DFT results

Ir8As23P (Pm), (100) surface by r²SCAN (remark: may be polar) => E_surf 1.29 J m-2
Ca2Ag12Ga5(21-31) surface (R-3m) by r²SCAN => E_surf 0.90 J m-2
Hf5NiSn3(10-12) surface (P6_3/mcm), spin-restricted by GGA-PBEsol (remark: perhaps lowered by a distortion) => E_surf 1.73 J m-2
cubic Nb3Sn(221) surface by r2SCAN+rVV10 => E_surf 2.36 J m-2
Sr17Cu18ZnP18(311) surface (C2) by r²SCAN => E_surf 0.91 J m-2
Ti4SnC3(10-10) surface (P6_3/mmc) by r²SCAN => E_surf 1.98 J m-2
Mg3MnNi8(10-17) surface (R3m) by r²SCAN => E_surf 1.90 J m-2
GeC6P2H18Cl4 (P21/c), (11-2) surface by r2SCAN+rVV10 => E_surf 0.16 J m-2